Computed values

When dissolved Li in Mo2C in Pbcn (rich limits set by the pure elements or spontaneous vacancies, ignoring other compounds) is calculated with RPBE on r²SCAN geometries (remark: the same calculation in r2SCAN missed its lab check), the equilibrium E_a for Mo-vacancy-assisted diffusion from the ground-state site, Mo-rich is 4.99 eV and the equilibrium activation energy Q for diffusion via Mo vacancies in the C-rich limit, measured from its lowest-energy site is 4.72 eV.